DFT results

## PbMgGe₂Cl₈ [#2]
r²SCAN+rVV10 results
E_form: -1.34 eV atom⁻¹

## Sc₂Fe(001) surface [#139], Sc termination above Fe
r2SCAN meta-GGA results
isotropic surface stress f (tensile positive): 1.4 N/m

## Ca₃SiO [#74], boron at the silicon position, growth conditions giving the lowest defect formation energy
r²SCAN with HSE06 band edges results
formation energy with the Fermi level at midgap: 2.04 eV

## DyCl₃(001) surface [#63], Cl termination above DyCl
r²SCAN+rVV10 results
remark: 4f levels left out
isotropic surface stress f (tensile positive): 0.9 N/m

## BaMg₂PtAg(101) surface [#107], Mg termination above Ag and, on the other side, Ba termination above Mg
r2SCAN meta-GGA results
mean E_surf: 0.83 J/m2
average isotropic surface stress (positive = tensile): 0.8 N/m

## quartz (SiO₂) [#154], lithium in an interstitial position paired with carbon at the silicon position
HSE06 hybrid DFT results
remark: C_Si–Li_i can rearrange into a lower defect
μ_spin(q = +1): 0 Bohr magnetons
μ_spin(q = 0): 1 Bohr magnetons
μ_spin(q = -1): 0 Bohr magnetons

## RbCr₃S₅(001) surface [#12], a half-occupied layer of Cr termination above S
r2SCAN meta-GGA results
mean E_surf: 0.79 J/m2
occupied surface-state level above the bulk VBM: 0.45 eV
energy of the lowest unoccupied surface state below the CBM: 0.52 eV
average isotropic surface stress (positive = tensile): -0.1 N/m

## Ga2SiSe [I-42d], interstitial Se
r²SCAN with HSE06 band edges results
remark: further charges may be stable
zero-phonon line energy E_ZPL for capture of a hole by the defect with charge -2: 1.38 eV
lattice relaxation energy for hole capture by the -2 charge state: 0.67 eV
emission peak energy for radiative hole capture in charge state -2: 0.71 eV
PL band width W(300 K) for hole capture by the -2 state: 0.44 eV

## Sr₆YMn₀.₅Sc₀.₅(BO₃)₆ [#2], chemically disordered alloy
r²SCAN+U results
mixing energy: 0.5 meV/atom
solid-solution interaction parameter W: 0.068 eV per shared site
spin magnetisation per atom: 0.06 μ_B/atom
density: 4.24 g/cm^3
excess volume over the linear Vegard interpolation between end members: 0.0 %

## NbRh3 [Pm-3m], neutral Rh vacancy, Rh-rich
r2SCAN meta-GGA results
ΔEf without atomic relaxation: 2.91 eV
net moment change: 0.0 Bohr magnetons

## ErB₂C₂(101) surface [#127], a half-occupied layer of Er termination above BC
r2SCAN meta-GGA results
WF: 2.95 eV

## TiRu₇O₁₆(011) surface [#71], O termination above RuO₂, O, Ru, O, RuO₂, O, Ru and O and, on the other side, Ru termination above O and TiO₂
r2SCAN meta-GGA results
mean E_surf: 1.68 J/m2
average isotropic surface stress (positive = tensile): 0.4 N/m

## Cd0.25Mg0.75GeAs2 [I-42d], random alloy
r²SCAN+rVV10 results
mixing energy: -0.3 meV/atom
solid-solution interaction parameter W: -0.006 eV per shared site
density: 4.55 g/cm^3
excess volume over the linear Vegard interpolation between end members: 0.0 %

## Bi₂Ti₂O₇ [#12], niobium at the titanium position
DD-RSH-CAM results
ε(0/+) − Ev: 3.85 eV
Ec − ε(0/+): 0.64 eV
ε(3-/2-) − Ev: 4.29 eV
Ec − ε(3-/2-): 0.20 eV

## double perovskite Sr₂YSbO₆, lithium at the strontium position
r²SCAN with HSE06 band edges results
ZPL energy for electron capture by the 0 charge state: 4.69 eV
Franck–Condon relaxation energy on electron trapping by the 0 charge state: 1.15 eV
⟨ħω⟩ (e⁻ capture, initial q = 0): 51 meV
lower limit on the Huang–Rhys factor for electron capture by a center of charge 0: 22.4
classical electron capture barrier for charge state 0: 2.73 eV
Eem (radiative e⁻ capture, initial charge 0): 3.54 eV

## hcp Zn [P63/mmc], (0001) surface, ending in Zn over Zn
r2SCAN meta-GGA results
Δz of surface Zn (positive away from the slab center): -0.11 Å